Computed values

r²SCAN with semicore states run on amorphous In-Ga oxide (In:Ga = 1:1), In atom (bonded to 6 O at 2.06 to 2.29 Å), defect-free, quenched sample 7 (remark: such values missed their lab check, which had only other elements; a learned potential made the glass) finished: indium-115 quadrupolar coupling C_Q = 85 MHz
LDA on r²SCAN+rVV10 geometries run on substitutional Gd on the Hf site at the 90° head-to-tail (011) domain wall of orthorhombic Pca2_1 Hf0.5Zr0.5O2, a twin that exchanges b and c, by the operation (a,c,b), cations ordered in planes that alternate along a, charge -1, defect at (0, 0, 0) of the non-polar parent's cell, one defect per 75 Å² of wall, wall moving with oxygen staying in its cation tetrahedron (remark: not checked against measurements; the periodic cell distorts the wall's potential step; the wall slides freely from some places; uncorrected for its images' field, which can attract the wall) finished: overall migration barrier of the domain wall past the defect in the easier direction = 0.296 eV, largest overall uphill energy for the domain wall to get past the defect, harder of the two directions = 0.376 eV
HSE06 run on H interstitial near the o-Hf0.5Zr0.5O2(100)/a-Al2O3 interface, 2.1 Å from interface 2 in a-Al2O3, bonded to 1 O for q = +1 and to 1 Al for q = -1 (remark: one site in one model; this method missed its lab check) finished: effective U for charge state 0 = -3.58 eV
TASK on r²SCAN geometries run on cubic ZnS (F-43m) with I on 1.56% of the S sites (4.0×10²⁰ cm⁻³), periodic array of neutral dopants, at the undoped r2SCAN lattice, no spin-orbit coupling (remark: the same calculation in HSE06 missed its lab check) finished: Fermi energy E_F above the valence-band maximum (VBM) = 4.402 eV, shift of the absorption edge to higher energy = 0.645 eV, optical effective mass of electrons m*_opt = 0.403 m_e, bare free-carrier plasmon energy = 1.17 eV